{"compound": "Sr3Se2S", "space_group": "Immm", "system": "(010) surface, ending in Sr3Se2S over Sr3Se2S, from the bulk band edges", "method": "r²SCAN+rVV10", "E_vac − E_VBM [eV]": 4.8}
{"compound": "(101)-oriented In2CuAgS4 surface", "space_group": "I-4, No. 82", "system": "outermost layer S, subsurface In, from the bulk band edges", "method": "hybrid DFT (HSE06)", "E_vac − E_VBM [eV]": 6.2}